Computed values

Crystal, System, Theory, Remark, Result
Ir(EtCp)(cod) adsorbed on Ir(211) precovered with 1.1 (EtCp) per nm², "1.82 nm² cell, cod: 1,5-cyclooctadiene", r2SCAN+rVV10//rev-vdW-DF2, "the same calculation in rev-vdW-DF2 missed its lab check on clean surfaces; the layer rearranges into a higher form than its reference, and a lower one may exist; an adsorbate's ring lies on the surface, and has nearly left its metal; the search may have missed a lower arrangement of the layer", adsorption energy (negative if bound) -4.45 eV; change in adsorption energy from the clean surface (positive if weaker) 0.70 eV
HCHO adsorbed on Ru(0001) precovered with 2.9 CH2CHCH2 per nm², 1.02 nm² cell, RPBE//rev-vdW-DF2, the same calculation in rev-vdW-DF2 missed its lab check on clean surfaces, adsorption energy (negative if bound) -0.42 eV; change in adsorption energy from the clean surface (positive if weaker) 0.17 eV
RhF6 adsorbed on Rh(111) precovered with 5.0 C2H5 per nm², 1.01 nm² cell, RPBE//rev-vdW-DF2, the same calculation in rev-vdW-DF2 missed its lab check on clean surfaces, adsorption energy (negative if bound) -2.27 eV; change in adsorption energy from the clean surface (positive if weaker) 0.79 eV
MoH2(EtCp)2 adsorbed on Mo(110) precovered with 9.1 O per nm², slab area 1.75 × 10⁻¹⁴ cm² per cell, rev-vdW-DF2, "this method missed its lab check on clean surfaces; an adsorbate's ring lies on the surface, and has nearly left its metal", adsorption energy (negative if bound) -3.55 eV